DFT results

rev-vdW-DF2 run on reaction Ru(acac)2(CO)2* + O* → Ru(acac)(CO)2* + CH3C(O)2CHC(CH3)O* on Ru(0001) precovered with 7.5 O per nm², 1.59 nm² cell, acac: acetylacetonate (remark: this method missed its lab check on clean surfaces' barriers; the barrier may be too low, as DFT didn't follow the whole path; DFT didn't follow the whole path) finished: activation barrier from the separately adsorbed reactants = 2.31 eV
optB88-vdW//rev-vdW-DF2 run on the reaction Ir(hfac)(CO)2* + O* → Ir(CF3C(O)CC(CF3)O)(CO)2* + OH* on Ir(211) precovered with 5.5 O per nm², 1.82 nm² cell, hfac: hexafluoroacetylacetonate (remark: the same calculation in rev-vdW-DF2 missed its lab check on clean surfaces' barriers; the layer rearranges into a higher form than its reference, and a lower one may exist; the search may have missed a lower arrangement of the layer) finished: activation barrier from the separately adsorbed reactants = 0.87 eV
rev-vdW-DF2 run on surface reaction between adsorbed Rh(acac)3 and O yielding Rh(acac)2* and CH₃C(O)₂CHC(CH₃)O* at Rh(211), acac: acetylacetonate (remark: this method missed its lab check; only an estimate, as no saddle converged) finished: activation barrier from the separately adsorbed reactants = 2.38 eV